Computed values

1. CN2Nb2Ta (space group C2, #5), +2.4% biaxial strain in the (100) plane: DFT (LDA) lattice constant a 6.315 Å, lattice constant b 5.227 Å, lattice constant c 4.193 Å, density 10.21 g/cm³, mean distance to the nearest neighbour 2.195 Å, shortest distance from N to its first shell of neighbours 2.189 Å
2. CO4Si (space group P2, #3), -2.4% biaxial strain in the (010) plane: DFT (PBEsol) lattice constant a 4.832 Å, lattice constant b 4.452 Å, lattice constant c 7.745 Å, density 3.113 g/cm³, mean distance to the nearest neighbour 1.436 Å, shortest distance from C to its first shell of neighbours 1.355 Å
3. NbO6Pb2Ti (space group P4/mmm, #123), -1.5% biaxial strain in the (001) plane: DFT (PBE) lattice constant a 3.970 Å, lattice constant c 8.153 Å, density 8.416 g/cm³, mean distance to the nearest neighbour 2.144 Å, shortest distance from Ti to its first shell of neighbours 1.985 Å, longest distance from Ti to its first shell of neighbours 2.027 Å
4. ordered In0.5Ga2.5N2As (space group Cm, #8), -3% uniaxial strain along [010]: DFT (PBEsol) lattice constant a 13.10 Å, lattice constant b 3.392 Å, lattice constant c 8.426 Å, density 6.161 g/cm³, mean distance to the nearest neighbour 2.049 Å, shortest distance from Ga to its first shell of neighbours 1.926 Å